Simulation summary

We ran r²SCAN+rVV10 on the reaction Si-CH3 + CH3OH → Si-OCH3 + CH4 of one molecule with one Si-CH3 bond in hydrogenated amorphous silicon carbide (SiC:H) with 42% H (modelled as Si40C44H60) (at one 1.88 Å bond picked as typical, with the attacked Si bonded to 4 C, and the leaving C to 3 H and 1 Si at angles of 106°, 108° and 120° to the bond, before the molecule comes) (remark: the glass is a bond-switching model) and found that its attacked-Si Bader charge is 2.78 e and its Bader charge on the leaving C atom is -0.73 e.
When the reaction Si-O + CH3OH → Si-OCH3 + H-O of one molecule with one Si-O bond in H-free amorphous silicon oxycarbide with 9 at.% C (Si42C10O64 model) (before reaction, molecule adjacent to a single bond of length 1.67 Å selected for low TS energy, target Si bound to 4 O, departing O bound to 2 Si with a bond angle of 158°) is calculated with r²SCAN+rVV10 (remark: the glass is a bond-switching model; other bonds change too), the attacked-Si Bader charge is 3.25 e, the Bader charge on the leaving O atom is -1.63 e, the Bader charge of the molecule-derived O is -1.30 e and the QTAIM charge of the transferred H atom is 0.68 e.
We ran r²SCAN+rVV10 on the reaction Si-O + H2S → Si-SH + H-O of one molecule with one Si-O bond in amorphous SiO2 with one OH group to six Si (modelled as Si36O75H6) (at one 1.59 Å bond picked as typical, with the attacked Si bonded to 4 O, and the leaving O to 2 Si at an angle of 172° to the bond, at the transition state) (remark: the glass is a bond-switching model; the attacked bond doesn't fully break) and found that its attacked-Si Bader charge is 3.18 e, its Bader charge on the leaving O atom is -1.53 e, its Bader charge of the molecule-derived S is -0.57 e and its QTAIM charge of the transferred H atom is 0.62 e.
When the reaction Si-Si + HCl → Si-Cl + H-Si of one molecule with one Si-Si bond in amorphous SiOₓ with x = 1.5 (modelled as Si44O66) (at one 2.42 Å bond picked for a low product, with the attacked Si bonded to 2 O and 2 Si, and the leaving Si to 2 O and 2 Si at angles of 102°, 111° and 117° to the bond, in the product) is calculated with r²SCAN+rVV10 (remark: the glass is a bond-switching model), the attacked-Si Bader charge is 2.10 e, the Bader charge on the leaving Si atom is 2.28 e, the Bader charge of the molecule-derived Cl is -0.75 e and the QTAIM charge of the transferred H atom is -0.66 e.
When the reaction Si-O + CH3OH → Si-OCH3 + H-O of one molecule with one Si-O bond in a-SiOCN containing 11 at.% H (Si40O40N18C10H14 cell) (at one 1.68 Å bond picked for a low product, with the attacked Si bonded to 2 O, 1 N and 1 C, and the leaving O to 2 Si at an angle of 153° to the bond, with the molecule beside it, before it reacts) is calculated with r²SCAN+rVV10 (remark: the glass is a bond-switching model), the attacked-Si Bader charge is 3.04 e, the Bader charge on the leaving O atom is -1.63 e, the Bader charge of the molecule-derived O is -1.19 e and the QTAIM charge of the transferred H atom is 0.62 e.
We ran r²SCAN+rVV10 on the reaction Si-O + CH3OH → Si-OCH3 + H-O of one molecule with one Si-O bond in OSG network (SiCOH) of composition Si32C16O48H32 whose bridging units are 25% CH2 (transition state for one 1.63 Å Si–O bond chosen for a low TS energy, attacked Si bonded to 4 O, leaving O bonded to 2 Si with a bond angle of 134°) (remark: the glass is a bond-switching model) and found that its attacked-Si Bader charge is 3.25 e, its Bader charge on the leaving O atom is -1.54 e, its Bader charge of the molecule-derived O is -1.33 e and its QTAIM charge of the transferred H atom is 0.66 e.
We ran r²SCAN+rVV10 on the reaction Si-Si + CH3OH → Si-OCH3 + H-Si of one molecule with one Si-Si bond in hydrogenated amorphous silicon, with 10% H (modelled as H12Si108) (at one 2.36 Å bond picked as typical, with the attacked Si bonded to 4 Si, and the leaving Si to 4 Si at angles of 88°, 102° and 111° to the bond, with the molecule beside it, before it reacts) (remark: a learned potential made the glass) and found that its attacked-Si Bader charge is -0.03 e, its Bader charge on the leaving Si atom is -0.02 e, its Bader charge of the molecule-derived O is -1.18 e and its QTAIM charge of the transferred H atom is 0.59 e.